Ge_S substitutional impurity in free-standing monolayer GeS with a puckered honeycomb lattice by HSE06 → most stable charge with Fermi level in mid gap 0.00 e, highest stable charge 1 e, lowest stable charge -1 e
amorphous SiO2 with 4.1 OH per nm², reaction O-[C4H12NSi]* + MoO2Br2 → O-MoOBr2(O[C4H12NSi])* at a full inhibitor layer of bis(dimethylamino)dimethylsilane (bound by SiMe2(NMe2)2 + H* → SiC4H12N* + C2H7N; 2.1 per nm²), less one molecule per cell,, 1.45 nm² cell by optB88-vdW//r2SCAN+rVV10 (remark: not checked against measurements; an unconfirmed saddle; one patch of a glass that a learned potential made; the reference layer relaxed to a lower form; the slab has a lower form) → transition-state energy (relative to the separated reactants) 0.87 eV, activation barrier (from the adsorbed state) 1.64 eV